First-principles data

Calculations on the band of the symmetric B-H stretch of BH2 bonded to two Si (one mode per cell) at the reacting site after the step BH3(g) + H* → BH2* + H2(g) (at a surface Si atom) on Si(001)(2×1)-H (A_cell = 2.4 nm²) with PBEsol (remark: not checked against measurements; the product may have lower forms) yield an IR intensity per cell from the dynamic dipole normal to the surface of 8.8 km/mol.